r2SCAN predicts that the (211) surface of TiFe5 (F-43m) has a specific surface energy of 2.58 J m-2.
r2SCAN gives GePd5Tb (#123) a bulk modulus B$_0$ of 148 GPa.
r2SCAN predicts that LaCu$_3$Ni$_4$O$_{12}$ (Im-3) has a maximum on-site magnetic moment of 0.93 μ_B, a spontaneous magnetization of 0.25 T, a modulus of the electron spin polarization P(E$_F$) of 100 % and an energy gain of the FM state over the most stable alternative spin configuration of 19 meV per magnetic atom.
r2SCAN gives BCo4Sm (#191) a minimum swap energy ΔE$_{swap}$ over pairs of unlike atoms of 1.57 eV.